Computed values

* bare Si0.5Ge0.5(100) in the p(2×2) buckled-dimer reconstruction, Xe atom (no bond to the surface) of reacted XeF2 (split into Xe (with no bond to the surface) and 2 × F (on Si)), at a coverage of 0.82/nm²: r²SCAN ΔSCF on r²SCAN+rVV10 geometries (remark: not checked against measurements; one random arrangement of the alloy; other products may be lower) ΔBE(Xe 3d5/2) vs. gas-phase XeF2 (reference Xe bonded to 2 F) -4.35 eV, Xe 3d5/2 XPS shift due to initial-state effects, relative to Xe with 2 bonded F neighbors in XeF2 vapor -2.66 eV, core-hole screening part of the Xe 3d5/2 CLS relative to Xe coordinated to 2 F in an isolated XeF2 molecule -1.69 eV
* amorphous SiO2 with 4.1 OH per nm², C atom (bonded to 3 H and N; one of 4 alike) of intact adsorbed Hf(NEtMe)4, coverage 0.69 per nm²: r²SCAN ΔSCF on r²SCAN+rVV10 geometries (remark: not checked against measurements; one small patch, and a learned potential made the glass; the surface is metastable, as it has a lower form; at best metastable, as a reacted form is lower) core-level shift of C 1s, referenced to C bonded to 3 H and N in isolated Hf(NEtMe)4, mean of 4 such atoms 0.07 eV, initial-state C 1s binding energy shift vs. C bonded to 3 H and N in gas-phase Hf(NEtMe)4, mean of 4 such atoms 0.55 eV, screening contribution to the C 1s CLS relative to gas-phase TEMAHf (C bonded to 3 H and N, averaged over 4 such atoms) -0.48 eV
* Mo2C (Pbcn), Cr on Mo's site: PBEsol on r²SCAN geometries local magnetic moment on Cr 0 μB
* B-Nb2O5 (C2/c), La on Nb's site: HSE06 hybrid DFT (remark: less sure for a partly filled d or f shell; the host's gap is unsure) (0/2−) defect level above the top of the valence band 1.70 eV, (0/2−) defect level below the bottom of the conduction band 2.38 eV
* amorphous InGaZnO_x (In/Ga/Zn molar ratio 3/1/2), In atom (bonded to 7 O; to 5 O without the defect; 2.85 Å from the defect) at interstitial H (charge +1; as a hydroxyl; nearest metals Zn at 2.5 Å, In at 2.5 Å, In at 2.8 Å, In at 2.9 Å and Ga at 2.9 Å): r2SCAN meta-GGA (remark: such values missed their lab check, which had only other elements; a learned potential made the glass) ¹¹⁵In quadrupole coupling C_Q (eQV_zz/h) -464 MHz, ηQ 0.29
* aqueous conversion of [Pt(CH3N5)(OH)4(H2O)] (octahedral, singlet, ligand bound by 1 ring N, protonated at ring N) to [Pt(CH2N5)(OH)3(H2O)2] (octahedral, singlet, ligand bound by 1 ring N), balanced by liquid water; ligand, in any protonation state: 5-aminotetrazolate: LC-ωPBE-D3(BJ)/SMD//B3LYP-D4 with no outer waters (remark: not checked against measurements) ΔG°(25 °C) 10.9 kJ/mol
* gas-phase ligand exchange TiCpCl3 + Al(CH3)3 → Ti(CH3)Cl3 + Al(CH3)2Cp: transition-state theory with Eckart tunneling on PBE0-D3(BJ)//ωB97X-D3(BJ) (remark: not checked against measurements; a lower saddle may exist) log10(k∞/cm³ molecule⁻¹ s⁻¹) at 100 °C -37.5, log10(k∞/cm³ molecule⁻¹ s⁻¹) at 200 °C -33.1, log10(k∞/cm³ molecule⁻¹ s⁻¹) at 300 °C -30.2, log10(k∞/cm³ molecule⁻¹ s⁻¹) at 400 °C -28.1
* the aqueous cleavage of the Si-O bond of Si(OH)3-OSiH3 (a cluster model of SiO2) by OH⁻, 6 further explicit waters, etchant at 1 mol/L, associative path: ωB97M-V/C-PCM//B3LYP-D4 (remark: this method missed its lab check; the change with temperature is unreliable) log10 of the Eyring rate constant per bond (s⁻¹) at 80 °C and 1 M etchant 4.4